First-principles data

With r2SCAN+rVV10, we obtain for C₂₄H₂₂CuN₄O₈ in #2 a first-neighbor distance r(N–Cu) of 1.95 Å.
With r2SCAN+U+rVV10, we obtain for Cs₃CaCr₂Br₉ in #164 a first-neighbor distance r(Cr–Br) of 2.64 Å, a first-neighbor distance r(Ca–Br) of 2.83 Å and a first-neighbor distance r(Cs–Br) of 3.80 Å.